When tetragonal LuPaO₄ in No. 141 is calculated with DFT (r2SCAN) (remark: without LO-TO splitting), the ω_max(Γ) is 674 cm⁻¹. When tetragonal BaLa₂ZnO₅ in No. 140 is calculated with DFT (r2SCAN) (remark: without LO-TO splitting), the ω_max(Γ) is 622 cm⁻¹. When monoclinic Ag₂Si₂O₅ in No. 7 is calculated with DFT (r2SCAN) (remark: without LO-TO splitting), the ω_max(Γ) is 1176 cm⁻¹. We ran DFT (r2SCAN) on rhombohedral LaYAl₂O₆ in No. 155 (remark: without LO-TO splitting) and found that its ω_max(Γ) is 767 cm⁻¹.